First-principles data

[DFT (r2SCAN)] Th2Cu3 (space group Cmcm): theoretical density = 10.52 g/cc, decomposition energy ΔEd (compound minus competing phases) = 11 meV atom⁻¹, cohesive energy of the solid = 4.86 eV per atom, density of states at the Fermi level = 0.83 per eV per atom
[DFT (r2SCAN)] Fe3Pd4Cu (space group P4/mmm): computed bandgap energy = 0.00 eV
[r²SCAN+rVV10] Pt2SnTe3 (space group P-3m1): formation energy from the elements = -0.43 eV per atom
[DFT (r2SCAN)] HfSeI(001) surface (space group P4_2/mmc): ionization potential (IP) = 4.38 eV
[DFT (r2SCAN)] Ta4CoBe(101) surface (space group I422), non-spin-polarized: surface energy γ = 2.94 J m-2
[r²SCAN+rVV10] Ru2Ir(001) surface (space group Cmcm): WF = 5.35 eV
[DFT (r2SCAN)] Na3Os4O12 (space group Im-3): magnetic moment = 0.00 μ_B/atom
[DFT (r2SCAN)] β-strontium disilicide(112) surface (space group I4_1/amd): WF = 3.58 eV